Calculated properties

formula & case & method & remark & result \\
\hline
(101) face of alpha-cristobalite SiO2 carrying 4.9 hydroxyls per square nanometre as single silanols & N atom (in C8H22HfN3; bonded to 2 C and Hf; one of 2 alike) of the adsorbed product of the step O-Hf(NEt2)3* + NH3 → O-Hf(NH2)(NEt2)2* + HNEt2 (earlier: Hf(NEt2)4 binds at O-H and loses NEt2 as HNEt2), coverage 0.61 per nm² & PBEsol ΔSCF on r²SCAN+rVV10 geometries & not checked against measurements; the product may have lower forms & core-level N 1s binding-energy shift (relative to N bonded to 2 C and Hf in gaseous Hf(NEt2)4) 0.24 eV \\
GaN & chlorine replacing nitrogen (Cl(N)), charge +2, atom: N with 4 Ga at 1.89 to 1.97 Å, 3.3 Å from the defect & PBEsol ΔSCF on r²SCAN geometries & such values missed their lab check & E_B(N 1s) − E_B(N 1s, perfect crystal) 0.91 eV \\
pristine monoclinic HfO2(-111) & N atom (bonded to N) of intact adsorbed N2O, coverage 0.76 per nm² & HSE06 ΔSCF on r²SCAN+rVV10 geometries & not checked against measurements; less sure, as electrons probably drifted into a level that the hole pulls down & N 1s binding energy shift relative to N bonded to N in gas-phase N2O -0.81 eV \\
β-Si3N4(0001) with 6.0 NH2 and 6.0 NH per nm² & N atom (in ClH4HfN2; bonded to 2 H and Hf; one of 2 alike) of the adsorbed product of the step N-HfCl2(NH2)* + NH3 → N-HfCl(NH2)2* + HCl (earlier: HfCl4 binds at N-H and loses Cl as HCl, then NH3 replaces the grafted group's Cl with NH2, releasing HCl), coverage 0.67 per nm² & PBEsol ΔSCF on r²SCAN+rVV10 geometries & not checked against measurements; the product may have lower forms & N 1s XPS peak shift in binding energy, referenced to N with 3 bonded H neighbours in NH3 vapour -4.63 eV \\
Si & tellurium-nitrogen pair (Te(Si)–N(i)), charge +1, atom: N with 3 Si at 1.71 to 1.76 Å, part of the defect & HSE06 ΔSCF on r²SCAN geometries & such values missed their lab check; one k-point can split like atoms by about 0.3 eV & N 1s core-level binding energy shift relative to substitutional N on the Si site in charge state -1 -0.23 eV \\
Si3N4 on polar-face GaN & N atom (bonded to 1 H at 1.03 Å, 2 Si at 1.90 to 1.91 Å and 1 Ga at 2.11 Å; 4.0 Å from the defect's centre; 1.4 Å into the amorphous Si3N4 from the interface at the Ga face (0001) of GaN) at a Ga dangling bond (backed by three N) (charge +1; 1.1 Å into the GaN from the interface at the Ga face (0001) of GaN) in a stack & PBEsol ΔSCF on HSE06 geometries & atoms' shifts narrowly missed their lab check; one small model of the interface & N 1s CLS vs. the same atom with the defect absent 0.44 eV; initial-state term of ΔE_B(N 1s) relative to the same atom in the defect-free model 0.42 eV; final-state (screening) contribution to the N 1s binding energy shift relative to the same atom in the defect-free structure 0.02 eV \\
Ir(111) with a quarter monolayer of O adsorbed at fcc hollows in a (2×2) pattern & N atom (in C10H28N5Ta; bonded to H, 2 C and Ta) of reacted Ta(NMe2)5 (split into C10H28N5Ta (on Ir and O) and 2 × H (on Ir)), coverage 0.98 per nm² & RPBE ΔSCF on r²SCAN+rVV10 geometries & not checked against measurements; other products may be lower & N 1s XPS chemical shift vs. the mean for inequivalent N atoms bonded to 2 C and Ta in gas-phase Ta[N(CH3)2]5 (adsorbate-free surface work function added) 2.12 eV \\
(110) surface of molybdenum with a 2×1 superstructure of oxygen in threefold hollows at half-monolayer coverage & N atom (bonded to 2 C and Zr; one of 2 alike) of intact adsorbed Zr(NMe2)4, coverage 0.89 per nm² & RPBE ΔSCF on r²SCAN+rVV10 geometries & not checked against measurements; partly dissociated, with a bond stretched by over 18%; the hole is probably overscreened in this small cell & N 1s photoemission binding-energy shift ΔE_b from the N site bonded to 2 C and Zr in the gas-phase TDMAZr precursor, corrected by adding the surface's pre-adsorption work function 0.13 eV \\